Calculated properties

DFT-r2SCAN predicts that Au6In (P4/mmm) has a density of states at the Fermi energy of 0.31 per eV per atom. DFT-HSE06 predicts that Ta4OTe9I4 (C2/c) has a calculated direct gap Eg^dir of 1.10 eV, a calculated Eg (with SOC) of 1.07 eV and a calculated minimum vertical band gap in the presence of SOC of 1.08 eV. r2SCAN+rVV10 predicts that C10H9NO6Zn (P-1) has an in-plane electron mass of 3.9 m0, an electron effective mass for density of states calculations of 3.9 m0, an effective density of states in the conduction band at 300 K of 1.9e+20 per cm³, a CB1–CB2 separation of 0.07 eV, a hole effective mass mp* of 19 m0 and an in-plane hole effective mass of 29 m0. DFT-r2SCAN gives PtCrSnO6 (P42nm) a Curie temperature TC of 79 K, a T_ord (mean field) of 102 K, an asymptotic Curie temperature of 102 K, a total magnon bandwidth W_mag of 49 meV, a spin-wave stiffness of 124 meV Å² and a micromagnetic exchange stiffness of 1.0 pJ/m. DFT-r2SCAN gives Ce2VWN6 (P21/c) a volume-normalized absorption cross section of a small nanosphere in water (400–700 nm) of 14 μm²/μm³ and a volume-normalized absorption cross section of a small nanosphere in water (700–1350 nm) of 4.4 μm²/μm³. r2SCAN+rVV10 predicts that AmCl5 (P-1) has a nearest-neighbour Cl–Cl distance of 2.04 Å and a NN Am–Cl separation of 2.73 Å. DFT-r2SCAN predicts that BaSrPt4 (F-43m) has a mean atoms-in-molecules (AIM) charge on Ba of 1.22 e, a mean atoms-in-molecules (AIM) charge on Sr of 1.40 e and a mean atoms-in-molecules (AIM) charge on Pt of -0.66 e. DFT-HSE06 predicts that CeS2Br2 (C2/m) has a calculated energy gap of 1.70 eV. DFT-r2SCAN predicts that BaSc4Zn5 (P4/mmm) has a density of states at the Fermi energy of 0.70 per eV per atom. r2SCAN shifted to the HSE06 gap gives MgNbVO6 (P42nm) an ordinary refractive index at 589 nm of 2.81 and an index of refraction for c-polarized light (589 nm) of 2.84. DFT-HSE06 predicts that SrSeO3 (strontium selenite) (P21/c) has a calculated direct gap Eg^dir of 5.90 eV and a calculated Eg (with SOC) of 5.88 eV. DFT-r2SCAN predicts that Heusler Ir2MnAl (Fm-3m) has a mean Ir Bader volume of 20.7 Å^3, a mean Mn Bader volume of 9.1 Å^3 and a mean Al Bader volume of 4.5 Å^3.